Simulation summary

| Formula | Symmetry | System | Method | Remark | Result |
|---|---|---|---|---|---|
| zinc-blende gallium monoarsenide | #216 | substitutional Bi impurity at the Ga site (Bi(Ga)), net magnetization 1 μB (q = +1), 0 μB (q = 0) | HISS | - | configuration coordinate displacement ΔQ for the +1/0 transition 1.40 amu^½ Å; maximum ionic displacement between the +1 and 0 charge states 0.06 angstrom |
| fluorinated monoclinic HfO2(-111), with 18.3 F per nm² | - | reaction Hf(OCH3)2* + 2 F* → Hf vacancy + HfF2(OCH3)2(g) at a top Hf atom (originally bonded to 6 F; already out on the surface, 6.3 Å from its lattice site), in a rebuilt form of the surface, 1.31 nm² cell | RPBE//r2SCAN+rVV10 | not checked against measurements; includes a rearrangement of the surface; the surface has many rebuilt forms, and lower ones may exist; the surface is metastable, as it has a lower form | desorption energy (E_des) of the etch product -0.33 eV |